DFT results

Ga3Ir2RhZr3 (10-10) surface [P-62m], 6.2 Å thick layer; r²SCAN; ⟨dNN⟩: 2.606 Å; film thickness (nucleus to nucleus): 4.551 Å; shortest interatomic contact: 2.515 Å
CaZn4Al2 [I4/mmm], (101) surface, 8.2 Å film; r²SCAN; ⟨dNN⟩: 2.626 Å; film thickness (nucleus to nucleus): 6.661 Å; shortest interatomic contact: 2.438 Å
ScTaO4 [P2/m], sheet, 3 layers; r2SCAN+D3(BJ); ⟨dNN⟩: 2.004 Å; thickness between the outermost atoms: 11.23 Å; average layer-to-layer distance: 4.611 Å
Cd3MgS2Te2 (010) surface [Cm], 6.5 Å thick layer; HSE; ⟨dNN⟩: 2.548 Å; film thickness (nucleus to nucleus): 5.016 Å; shortest interatomic contact: 2.379 Å
TiVGe [I4/mmm], (001) surface, 20.8 Å film; r²SCAN; ⟨dNN⟩: 2.566 Å; film thickness (nucleus to nucleus): 18.19 Å; shortest interatomic contact: 2.541 Å
Cu2Sb3 (10-11) surface [R-3c], 5.6 Å thick layer; GGA-PBEsol; ⟨dNN⟩: 2.545 Å; film thickness (nucleus to nucleus): 4.065 Å; shortest interatomic contact: 2.451 Å
Ga3N2P (10-10) surface [P31m], 15.3 Å thick layer; r²SCAN; ⟨dNN⟩: 2.000 Å; film thickness (nucleus to nucleus): 14.73 Å; shortest interatomic contact: 1.859 Å
Pt2Ta, film, in (001) orientation,, ~8 Å slab cut parallel to {11-20} of the hexagonal parent structure, with Al occupying the outermost Ta sites; GGA-PBEsol; ⟨dNN⟩: 2.574 Å; thickness between the outermost atoms: 6.904 Å; shortest interatomic distance between a substituted site and the remainder of the film: 2.560 Å
F4MgPd (010) surface [Cmmm], 10.0 Å thick layer; r²SCAN; ⟨dNN⟩: 2.013 Å; film thickness (nucleus to nucleus): 8.815 Å; shortest interatomic contact: 1.924 Å
MgPt2SrTi (100) surface [I-4m2], 4.3 Å thick layer; r²SCAN; ⟨dNN⟩: 2.613 Å; film thickness (nucleus to nucleus): 2.961 Å; shortest interatomic contact: 2.410 Å
SrWGaO5 [C2/c], (010) surface, 9.1 Å film; r²SCAN; ⟨dNN⟩: 1.928 Å; film thickness (nucleus to nucleus): 8.363 Å; shortest interatomic contact: 1.768 Å
AgTaO3 [P4/mbm], (100) surface, 5.5 Å film; HSE; ⟨dNN⟩: 1.973 Å; film thickness (nucleus to nucleus): 4.780 Å; shortest interatomic contact: 1.821 Å
GeRu5Ti4 (101) surface [P4/mmm], 9.0 Å thick layer; r²SCAN; ⟨dNN⟩: 2.499 Å; film thickness (nucleus to nucleus): 8.175 Å; shortest interatomic contact: 2.403 Å
fluorite protactinium dioxide (110) surface, 5.7 Å thick layer; r²SCAN; ⟨dNN⟩: 2.289 Å; film thickness (nucleus to nucleus): 3.726 Å; shortest interatomic contact: 2.252 Å
Cu2SiS3 [Cmc21], (100) surface, 5.4 Å film; HSE; ⟨dNN⟩: 2.159 Å; film thickness (nucleus to nucleus): 3.665 Å; shortest interatomic contact: 2.087 Å
AlAuNb (110) surface [I4mm], 8.4 Å thick layer; r²SCAN; ⟨dNN⟩: 2.655 Å; film thickness (nucleus to nucleus): 6.510 Å; shortest interatomic contact: 2.580 Å